Calculated properties

Ti2MoC2O [P63/mmc]
functional: DFT-PBEsol
bulk modulus: 285 GPa

InO₃Sc [R3̄]
functional: strained cells' levels (r2SCAN, without spin-orbit coupling)
electrons' deformation potential: 5.1 eV

(100)-oriented BNb₂Ru₆ surface [Fm3̄m]
functional: DFT (r2SCAN)
surface energy: 2.98 J/m2

orthorhombic Bi₂O₆W [Pca2₁]
functional: DFT (r2SCAN)
net moment: 0.00 μB/atom

Ca2AuP [P21/m], temperature: 300
functional: Boltzmann equation in PET-MAD, on a structure that the potential relaxed and DFT didn't
mean lattice thermal conductivity at 300 K by the Boltzmann equation in a learned potential: 2.24 W/(m K)
lattice thermal conductivity in its best direction at 300 K by the Boltzmann equation in a learned potential: 2.30 W/(m K)
lattice thermal conductivity in its worst direction at 300 K by the Boltzmann equation in a learned potential: 2.16 W/(m K)
ratio of the best direction's lattice thermal conductivity to the worst's at 300 K by the Boltzmann equation in a learned potential: 1.07
mean lattice thermal conductivity with one isotope of each element at 300 K by the Boltzmann equation in a learned potential: 2.25 W/(m K)
mean width of the phonons, as a share of their frequency, at 300 K by the Boltzmann equation in a learned potential: 2.14 %

F₃Nb₂O₃ [C2/c]
functional: r2SCAN+rVV10
remark: the magnetic order is undecided
net moment: 0.00 μB/atom

Cu₂SiTe₃ [Pnma], temperature: 300
functional: DFT (r2SCAN)
lattice thermal conductivity along c at 300 K by the Boltzmann equation in r2SCAN: 1.95 W/(m K)

AlMo₃O₈ [P1̄]
functional: DFT (r2SCAN)
largest atomic moment: 0.28 μB
magnetisation: 0.00 T
size of the spin polarisation at Fermi level: 0.00 %
lead of parallel spins over the best other order: -4 meV per magnetic atom

MgSb₂Te₄ [R3̄m], temperature: 300, bands: hse06, carriers: electrons, doping: 19
functional: r2SCAN's bands fitted to HSE06's (with spin-orbit coupling)
band gap of the bands used, in HSE06 with spin-orbit coupling: 0.65 eV

AlAu₂InTe₄ [I222], temperature: 600, bands: hse06, carriers: holes, doping: 19
functional: AMSET without the carriers' screening of phonons (r2SCAN's bands fitted to HSE06's, with spin-orbit coupling)
Seebeck coefficient with 10¹⁹ holes per cm³ at 600 K by AMSET: 450 μV/K
peak power factor with holes at 600 K by AMSET: 14.3 μW/(cm K²)
peak power factor with holes at 600 K by AMSET along the best axis: 27.0 μW/(cm K²)
ratio of the best axis's peak power factor with holes at 600 K by AMSET to the worst axis's at that doping: 4.6
peak figure of merit with holes at 600 K for an assumed lattice: 0.56

CsF₅Xe [Pnma]
functional: DFT (r2SCAN)
electronic permittivity by r2SCAN: 2.58

AlCu₂Zn [P4/mmm]
functional: DFT (r2SCAN)
energy of formation: -0.18 eV/atom